Computed values

Task: estimate the DFT-r2SCAN result for rhombohedral TlSn2(PO4)3 in No. 167.
Answer: electron mass (in the ab plane) 0.57 m_e and electron mass (along c) 0.54 m_e

Task: estimate the DFT-r2SCAN result for orthorhombic La2ZnSnS5 in No. 36.
Answer: electron mass (along a) 0.68 m_e, electron mass (along c) 1.3 m_e and electron mass (along b) 1.9 m_e

Task: estimate the r2SCAN+rVV10 result for tetragonal Cu2InGaTe4 in No. 121.
Answer: electron mass (in the ab plane) 0.16 m_e and electron mass (along c) 0.20 m_e

Q: What does DFT-r2SCAN give for tetragonal RbCd2GaO4 in No. 121?
A: The electron mass (in the ab plane) is 0.22 m_e and the electron mass (along c) is 0.23 m_e.

Task: estimate the r2SCAN+rVV10 result for K3TaTe3S in R3m.
Answer: electron mass (in the ab plane) 0.94 m_e and electron mass (along c) 2.7 m_e

Task: estimate the DFT-r2SCAN result for rhombohedral RbLuO2 in No. 166.
Answer: electron mass (in the ab plane) 0.52 m_e and electron mass (along c) 0.66 m_e

Task: estimate the r2SCAN+rVV10 result for monoclinic C12H16N2O4S2 in No. 4.
Answer: electron mass (along b) 9.9 m_e and electron mass (at 2° from a) 23 m_e

Q: What does DFT-r2SCAN give for orthorhombic lithium orthotantalate in No. 31?
A: The electron mass (along a) is 0.64 m_e, the electron mass (along c) is 0.68 m_e and the electron mass (along b) is 0.83 m_e.

Task: estimate the DFT-r2SCAN result for hexagonal LuHSe in No. 187.
Answer: electron mass (in the ab plane) 0.21 m_e and electron mass (along c) 0.58 m_e

Q: What does DFT-r2SCAN give for orthorhombic rubidium stannate in No. 63?
A: The electron mass (along c) is 0.35 m_e, the electron mass (along a) is 0.44 m_e and the electron mass (along b) is 0.48 m_e.

Task: estimate the DFT-r2SCAN result for ZnCrO4 in P21/c.
Answer: electron mass (along b) 2.7 m_e, electron mass (at 10° from c) 2.8 m_e and electron mass (at 10° from the normal to the bc plane) 7.5 m_e

Q: What does r2SCAN+rVV10 give for monoclinic C9H14ClN3O3 in No. 4?
A: The electron mass (along a) is 2.7 m_e.